Simulation summary

Compound  Symmetry  Theory  Result
C₁₃H₁₀F₃NO₂  P-1, triclinic  r2SCAN+rVV10  electrons per atom (filled shells, C 2p) 2.5; band centre from the valence band top (filled shells, C 2p) -5.88 eV; electrons per atom (filled shells, H 1s) 0.7; band centre from the valence band top (filled shells, H 1s) -6.18 eV; electrons per atom (filled shells, O 2p) 4.2; band centre from the valence band top (filled shells, O 2p) -4.96 eV
InPtRh₂  I4/mmm, tetragonal  r2SCAN meta-GGA  electrons per atom (filled shells, In 5p) 2.1; band centre from the Fermi level (filled shells, In 5p) -4.02 eV
Ba3(SeO3)2Br2  C2/c  r2SCAN meta-GGA  electrons per atom (filled shells, O 2p) 5.1; band centre from the valence band top (filled shells, O 2p) -2.33 eV
IrSi₃Y₄  Pmm2, orthorhombic  r2SCAN meta-GGA  electrons per atom (filled shells, Y 4d) 2.1; band centre from the Fermi level (filled shells, Y 4d) -2.10 eV; electrons per atom (filled shells, Ir 5d) 8.1; band centre from the Fermi level (filled shells, Ir 5d) -2.80 eV; electrons per atom (filled shells, Si 3p) 3.0; band centre from the Fermi level (filled shells, Si 3p) -3.01 eV
C18H8Cl2CuI2N2O2  P21/c  r2SCAN+rVV10  electrons per atom (filled shells, Cl 3p) 5.1; band centre from the valence band top (filled shells, Cl 3p) -4.06 eV
La7Co2Sn3  Cmmm  r2SCAN meta-GGA  electrons per atom (filled shells, La 5d) 2.2; band centre from the Fermi level (filled shells, La 5d) -1.83 eV; electrons per atom (filled shells, La 4f) 0.2; band centre from the Fermi level (filled shells, La 4f) -1.34 eV; electrons per atom (filled shells, Co 3d) 7.9; band centre from the Fermi level (filled shells, Co 3d) -2.24 eV
In₂₀Ni₁₁Tb₄  C2/m, monoclinic  r2SCAN meta-GGA  electrons per atom (filled shells, Tb 5d) 2.3; band centre from the Fermi level (filled shells, Tb 5d) -2.41 eV; electrons per atom (filled shells, Ni 3d) 8.9; band centre from the Fermi level (filled shells, Ni 3d) -1.65 eV; electrons per atom (filled shells, In 5s) 1.1; band centre from the Fermi level (filled shells, In 5s) -5.93 eV
C₆H₄CdN₂O₄S₃  P2₁2₁2₁, orthorhombic  r2SCAN+rVV10  electrons per atom (filled shells, N 2p) 3.3; band centre from the valence band top (filled shells, N 2p) -4.38 eV; electrons per atom (filled shells, H 1s) 0.6; band centre from the valence band top (filled shells, H 1s) -5.53 eV; electrons per atom (filled shells, S 3p) 3.8; band centre from the valence band top (filled shells, S 3p) -3.12 eV